compound & space group & theory & result & experiment \\
\hline
Na2Li4Br3Cl3 & P1, No. 1 & DFT (r2SCAN) & magnetic moment 0.00 μB per atom & - \\
LiCa2Ga & Fm-3m & DFT-PBEsol & magnetic moment 0.00 μB per atom & - \\
LiN3 (lithium azide) & C2/m, No. 12 & r²SCAN+rVV10 & density 1.95 g cm⁻³; E_hull (compound itself excluded from the hull) 51 meV atom⁻¹; cohesion energy 4.22 eV/atom & density = 1.83 g/cm³ (monoclinic) \\
TaWTe4 & P-6m2 & rev-vdW-DF2 & formation energy per atom -0.17 eV/atom & - \\
C15 TaV2 & Fd-3m, No. 227 & r²SCAN, from the Fermi surface & mean plasma energy ħω_p 3.29 eV & - \\
LaAlGe (lanthanum aluminum germanide) & I41md, No. 109 & DFT (r2SCAN) & formation energy per atom -0.81 eV/atom & - \\
Cs2HfF6 & Fm-3m & hybrid DFT (HSE06) & calculated VBM–CBM gap 9.48 eV & - \\
LiBaBr3 & Ama2, No. 40 & r²SCAN+rVV10 & density 4.43 g cm⁻³; E_hull (compound itself excluded from the hull) 21 meV atom⁻¹; cohesion energy 3.87 eV/atom & - \\
B1 lead(II) sulfide & - & hybrid DFT (HSE06) & calculated minimum direct energy gap 0.80 eV & smallest direct gap = 0.41 eV (rocksalt, 300 K) \\
B1 silver chloride & - & an optimally tuned hybrid (PBE-based, with a spin-orbit correction) & calculated difference between the minimum direct gap and the fundamental gap with the optimally tuned hybrid functional 2.21 eV & - \\
AuC4N3 & P21/m, No. 11 & r²SCAN+D4 & density 3.55 g cm⁻³; E_hull (compound itself excluded from the hull) 595 meV atom⁻¹ & - \\
tetragonal lead tellurite & - & HSE06 with spin-orbit coupling & bandgap calculated using HSE06 with SOC 3.62 eV; VB-edge spin splitting Δv from HSE06 35 meV; Rashba parameter at the valence band maximum (HSE06) 0.21 eV Å; HSE06 VB-edge uniaxial spin fraction 94 %; HSE06 overall share of valence-band-edge spins along a single axis 47 %; conduction-band-edge spin splitting calculated with HSE06 64 meV & - \\
CuNbBr3Cl3 & R3, No. 146 & hybrid DFT (HSE06) & calculated VBM–CBM gap 1.50 eV & - \\
Ca2AlNbO6 & R-3 & hybrid DFT (HSE06) & calculated VBM–CBM gap 5.04 eV & - \\
Rb2VOF5 & I4mm, No. 107 & DFT (r2SCAN) & formation energy per atom -3.06 eV/atom & - \\
LaCoN3 & C2/m, No. 12 & DFT (r2SCAN) & ε_elec from r2SCAN 11.10 & - \\